{"formula": "TiP-type HfAs(10-12)", "sg": "P6_3/mmc, #194", "xc": "r2SCAN+rVV10", "surface energy per unit area [J m-2]": 1.65}
{"formula": "GdZnAlGe2(10-13)", "sg": "P3m1, #156", "xc": "r²SCAN", "surface energy per unit area [J m-2]": 1.01}
{"formula": "Th3Bi2N2(103)", "sg": "I4/mmm, #139", "xc": "r²SCAN", "surface energy per unit area [J m-2]": 0.88}
{"formula": "Fe8Co2Ga", "sg": "C2/m", "case": "(201) surface", "xc": "r²SCAN", "surface energy per unit area [J m-2]": 2.37}
{"formula": "Be2GeSiN4(110)", "sg": "I-4, #82", "xc": "r²SCAN", "surface energy per unit area [J m-2]": 2.51}
{"formula": "LaPd2ZnAl(112)", "sg": "P4/nmm, #129", "xc": "r²SCAN", "surface energy per unit area [J m-2]": 1.10}
{"formula": "MgAl2SiN4(210)", "sg": "Pmn2_1, #31", "xc": "r²SCAN", "surface energy per unit area [J m-2]": 2.34}
{"formula": "LiWRu2", "sg": "Fm-3m", "case": "(111) surface", "xc": "r²SCAN", "surface energy per unit area [J m-2]": 2.55}
{"formula": "Hf7ZrO16(010)", "sg": "P1, #1", "xc": "r²SCAN", "surface energy per unit area [J m-2]": 1.44}
{"formula": "CuHgTe2(110)", "sg": "I-42d, #122", "xc": "r²SCAN", "surface energy per unit area [J m-2]": 0.31}
{"formula": "Li4ZrNbTe2O12(11-1)", "sg": "P1, #1", "xc": "r²SCAN", "remark": "perhaps lowered by a distortion", "surface energy per unit area [J m-2]": 0.72}
{"formula": "Co2RhS4(110)", "sg": "Imma, #74", "xc": "r²SCAN", "surface energy per unit area [J m-2]": 0.95}